formula	space group	functional	result
K2TlVTe4	I-42m	r2SCAN+rVV10	effective hole mass parallel to the ab plane 0.77 mₑ; c-axis hole effective mass 1.1 mₑ
BaPd2Sn	Pmmn	DFT-r2SCAN	5p orbital population per Ba atom (occupied states) 6.0; band center ε_5p − EF of occupied Ba states -14.04 eV; 4d orbital population per Pd atom (occupied states) 9.5; band center ε_4d − EF of occupied Pd states -3.05 eV; 5s orbital population per Sn atom (occupied states) 1.5; band center ε_5s − EF of occupied Sn states -7.78 eV
La5InAl2	I4/mcm	DFT-r2SCAN	net magnetic moment μ 0.0 μB per atom
Hg2MnF8	C2/m, no. 12	r2SCAN+U	E_f -2.0 eV/atom